DFT results

Y2RuF2 (I4/mmm) / DFT (PBEsol) / volume 15.8 Å³/atom
Cs2TlSb (Imm2) / hybrid DFT (HSE06) (remark: doubtful) / computed widest gap near the Fermi level 0.523 eV / computed gap between filled and empty levels 0.523 eV